Simulation summary

1. an intermediate of the gas-phase ligand exchange Cu(hfac)(cod) + AlH3 → CuH(cod) + AlH2(hfac), singlet, with both the old and the new bonds; cod: 1,5-cyclooctadiene, hfac: hexafluoroacetylacetonate: ωB97X-D3(BJ) entropy relative to the separated reactants at 298 K and 1 bar -155.1 J/(mol K), r(Cu–Al) for the extra bond linking the two reactants 2.67 Å, Mayer bond index of the additional Cu–Al bond joining the two reactants 0.29, sum of Hirshfeld charges on the atoms of the first reactant 0.24 e
2. reactant complex of the gas-phase ligand exchange Ir(acac)3 + AlH3 → IrH(acac)2 + AlH2(acac), singlet; acac: acetylacetonate: ωB97X-D3(BJ) entropy relative to the separated reactants at 298 K and 1 bar -144.3 J/(mol K), sum of Hirshfeld charges on the atoms of the first reactant 0.36 e
3. gas-phase TaI$_5$···SiH(CH$_3$)$_3$ adduct formed prior to ligand exchange to TaHI$_4$ and SiI(CH$_3$)$_3$, multiplicity = 1: ωB97X-D3(BJ) entropy relative to the separated reactants at 298 K and 1 bar -161.1 J/(mol K), sum of Hirshfeld charges on the atoms of the first reactant -0.10 e
4. post-reaction adduct of the vapor-phase protonolysis Sc(N(CH$_3$)$_2$)3 + N$_2$H$_4$ → Sc(N(CH$_3$)$_2$)2(NH$_2$NH) + HN(CH$_3$)$_2$, multiplicity = 1: ωB97X-D3(BJ) entropy relative to the separated reactants at 298 K and 1 bar -158.3 J/(mol K), sum of Hirshfeld charges on the atoms of the first reactant 0.04 e
5. exit-channel complex of the gas-phase Zn(CH$_3$)$_2$ + O → Zn(CH$_2$)(CH$_3$) + OH abstraction, on the triplet surface: ωB97X-D3(BJ) (remark: a structure keeps a stray imaginary mode) entropy relative to the separated reactants at 298 K and 1 bar -78.5 J/(mol K), r(Zn–O) for the extra bond linking the two reactants 1.80 Å, Mayer bond index of the additional Zn–O bond joining the two reactants 0.95, sum of Hirshfeld charges on the atoms of the first reactant 0.47 e, excess of spin-up over spin-down electrons on the first reactant's atoms 1.98
6. gas-phase WHCl$_5$···BH$_3$ adduct formed prior to ligand exchange to WH$_2$Cl$_4$ and BH$_2$Cl, multiplicity = 1: ωB97X-D3(BJ) entropy relative to the separated reactants at 298 K and 1 bar -134.2 J/(mol K), sum of Hirshfeld charges on the atoms of the first reactant 0.32 e
7. post-reactive complex for WCl$_5$ + GeH$_4$ → WHCl$_4$ + GeH$_3$Cl (ligand exchange, gas phase), doublet state: ωB97X-D3(BJ) entropy relative to the separated reactants at 298 K and 1 bar -126.4 J/(mol K), sum of Hirshfeld charges on the atoms of the first reactant -0.19 e, excess of spin-up over spin-down electrons on the first reactant's atoms 1.01
8. the reactant complex of the gas-phase protolysis Rh(hfac)(CO)2 + (CH3)3CNH2 → Rh((CH3)3CNH)(CO)2 + Hhfac, singlet; Hhfac: hexafluoroacetylacetone (enol), hfac: hexafluoroacetylacetonate: ωB97X-D3(BJ) entropy relative to the separated reactants at 298 K and 1 bar -177.9 J/(mol K), sum of Hirshfeld charges on the atoms of the first reactant -0.22 e
9. product complex of the gas-phase abstraction Sc(acac)3 + OH → Sc(CH3C(O)CHC(CH2)O)(acac)2 + H2O, doublet; acac: acetylacetonate: ωB97X-D3(BJ) entropy relative to the separated reactants at 298 K and 1 bar -125.8 J/(mol K), sum of Hirshfeld charges on the atoms of the first reactant 0.21 e, excess of spin-up over spin-down electrons on the first reactant's atoms 1.00
10. the reactant complex of the gas-phase oxidative addition Ru(CH2CHCH2)2 + SiH2Cl2 → Ru(CH2CHCH2)2(SiH2Cl)Cl, singlet: ωB97X-D3(BJ) entropy relative to the separated reactants at 298 K and 1 bar -184.4 J/(mol K), r(Ru–H) for the extra bond linking the two reactants 1.64 Å, Mayer bond index of the additional Ru–H bond joining the two reactants 0.61, sum of Hirshfeld charges on the atoms of the first reactant 0.26 e